Calculated properties

- gaseous ZrF3(OH), name: trifluoro(hydroxo)zirconium: ωB97M-V//ωB97X-D3(BJ) Zr(4d) character of the attached electron's orbital at the anion's equilibrium geometry 57 %, Zr(5s) character of the attached electron's orbital at the anion's equilibrium geometry 33 %, F(2p) character of the attached electron's orbital at the anion's equilibrium geometry 4 %, contribution from outside the free atoms' occupied shells to the extra electron's orbital in the optimised anion 5 %, root-mean-square (RMS) radius of the orbital occupied by the extra electron in the geometry-optimized anion 1.9 Å